{"formula": "Sn2ZnO3", "sg": "P4/nmm", "xc": "GGA-PBEsol", "remark": "doubtful: it includes the strain energy of another functional's geometry", "E_f [eV atom⁻¹]": -1.25}